Simulation summary

r2SCAN with semicore states gives an O atom (bonded to 1 In and 2 Ga at 1.85 to 2.08 Å) in amorphous In-Ga-Zn oxide (In:Ga:Zn = 4:2:3) (defect-free, quenched sample 4) (remark: such values missed their lab check; a learned potential made the glass) a quadrupole coupling C_Q of ¹⁷O of 6.51 MHz.
CCSD(T)//ωB97X-D3(BJ) predicts that gas-phase SiH(NCO) fragmenting into Si(NCO) and atomic hydrogen (remark: not checked against measurements) has a bond dissociation energy at 0 K of 3.12 eV.
LAK on r2SCAN geometries gives a Zn atom (bonded to 4 O; 3.47 Å from the defect) at an O vacancy holding one H (charge +1; as H on metal; the missing O was bonded to 2 In and 2 Zn; nearest metals Zn at 1.8 Å, In at 2.1 Å, In at 2.5 Å, Zn at 2.6 Å and In at 3.1 Å) in amorphous mixed oxide of indium, gallium and zinc in the atomic proportions 3:1:2 (remark: such values missed their lab check; a learned potential made the glass) a quadrupole coupling C_Q of ⁶⁷Zn of 24.1 MHz.
r2SCAN+rVV10 gives pentakis(dimethylamido)tantalum adsorbed on clean Mo(110) (lateral cell area: 1.12 nm²) (remark: the adsorbed molecule has a nearly broken bond) a change in the cell's dipole moment on adsorption (positive if its positive end points outward) of 1.01 e Å, a change in work function on adsorption of -1.69 eV, a zero-point correction to the adsorption energy of -0.10 eV and a harmonic entropy of adsorption (250 °C, 1 bar) of -277 J/(mol K).
HISS gives a stack of SiO2 on Si0.5Ge0.5(001) strained to Si (interface #2) (remark: one small model of the interface; the alloy is an ordered stand-in; the same calculation in HSE06 missed its lab check) a valence band offset (VBM of Si0.5Ge0.5 less that of amorphous SiO2) of 5.21 eV and a conduction band offset (CBM of amorphous SiO2 less that of Si0.5Ge0.5) of 2.35 eV.
HSE06 predicts that Fe on Zr's site in monoclinic ZrO2 in P21/c (charge +1, spin 5/2, about C1 symmetry, nucleus: Zr with 7 O at 2.04 to 2.29 Å, 3.15 Å from the atom with the most spin) (remark: hardly checked against measurements for such a metal; the isotropic part lacks core polarization) has an axial ⁹¹Zr hyperfine coupling b (A∥ = a + 2b) of -0.52 MHz.
scalar-relativistic LDA predicts that an isolated system of one neutral lithium atom and one neutral yttrium atom (vs. E_cm, classical scattering on the repulsive part of V(r), lowest state found) (remark: not checked against measurements) has a momentum-transfer cross section (at 100 eV) of 2.07 Å², a momentum-transfer cross section (at 300 eV) of 1.03 Å², a momentum-transfer cross section (at 1000 eV) of 0.427 Å² and a momentum-transfer cross section (at 3000 eV) of 0.156 Å².
r2SCAN+rVV10 predicts that polar orthorhombic (Pca21) HfO2 with La on 6.25% of the cation sites and Ta on 6.25% of the cation sites (stress-free, one quasi-random Hf28La2Ta2O64 cell, uniform polarization reversal through the tetragonal structure) has a mean travel of the anions relative to the cations of 0.563 Å and an effective charge of an anion over its travel of -1.95 e.
PBEsol on HSE06 geometries gives the N-Al pair (Nᵢ–Al_Ga) in wurtzite gallium nitride in P6₃mc (q = +1, S = 1, approx. Cs point group) a net spin on all the Al atoms of 0.04 electrons, a net spin on all the Ga atoms of 0.15 electrons and a net spin on all the N atoms of 1.80 electrons.
HSE06 (partly with r2SCAN force constants) + T-matrix and Boltzmann transport gives Pt substituting for Al (Pt_Al) in α-alumina (defects of charge +1 at 1 × 10²⁰ cm⁻³, no scattering by free electrons or holes) (remark: the same calculation in r2SCAN missed its lab check on dopants that give free carriers; the defect's scattering is probably a little low) a lattice thermal conductivity at 300 K (perpendicular to c) of 24.4 W/(m K) and a lattice thermal conductivity at 300 K (along c) of 25.3 W/(m K).
DD-RSH-CAM predicts that P on B's site in BN in F-43m has a distance from the P atom to its nearest neighbour, N (charge +2) of 1.62 Å, a displacement of the P atom from the lattice site (charge +2) of 0.00 Å, a distance from the P atom to its nearest neighbour, N (charge 0) of 1.65 Å and a displacement of the P atom from the lattice site (charge 0) of 0.31 Å.
transition-state theory on optB88-vdW//r2SCAN+rVV10 predicts that the reaction [C2H6N]* + RuCp2 → C5H5* + [C2H6N]Ru(C5H5) (RuCp2 = bis(cyclopentadienyl)ruthenium) at a full inhibitor layer of bis(dimethylamino)dimethylsilane (bound by SiMe2(NMe2)2 → SiC4H12N* + C2H6N*; 1.1 per nm²) on clean TiN(100) surface (in-plane cell area 1.78 nm², pressure of the gas 10 Pa) (remark: not checked against measurements; a structure isn't fully relaxed; an upper limit; assumes that the by-product leaves freely; from a constrained structure, not a true saddle; its electronic state is in doubt; the final products' energy is unknown; with estimated vibrations) has a log10 of the net rate per site in s⁻¹, ignoring competing reactions (150 °C) of -33.4, a log10 of the net rate per site in s⁻¹, ignoring competing reactions (250 °C) of -27.0 and a log10 of the net rate per site in s⁻¹, ignoring competing reactions (350 °C) of -22.6.
HSE06-D3(BJ)//r2SCAN+rVV10 gives the reaction Zn(PEt3)* + PEt3(g) → Zn(PEt3)2* at a top Zn atom (originally bonded to 4 F and 1 O) on fluorinated (101̄0)-oriented wurtzite ZnO, fluorine areal density 11.9×10¹⁴ cm⁻² (lateral cell area of 1.34 nm²) (remark: not checked against measurements; a state may be metastable; crowded by its periodic images; the surface is metastable, as it has a lower form) a reaction energy of the ligand's uptake of -1.63 eV.
PBEsol on rescaled r2SCAN geometries predicts that a free-standing (111) slab, 1.24 nm thick, of cubic copper (Cu) in Fm3̄m (6 monolayers) (remark: not checked against measurements) has an excess energy over the bulk crystal (0 K) of 0.184 eV/atom and an excess energy per nominal surface area (0 K) of 1.61 J/m².
B2GP-PLYP-D3(BJ)//ωB97X-D3(BJ) predicts that the gas-phase ion-pair formation e⁻ + GaMe(iPr) → Ga(iPr)⁺ + CH3⁻ + e⁻ (remark: not checked against measurements) has a thermochemical threshold energy at 0 K of 8.47 eV.
LDA gives a bilayer of WSSe (S-W-Se from the bottom) in AbA CbC stacking (stacking sequence read from the bottom up, capital letters denote anions) (remark: not checked against measurements) a valence band maximum relative to the vacuum above of -4.682 eV and a conduction band minimum relative to the vacuum above of -3.559 eV.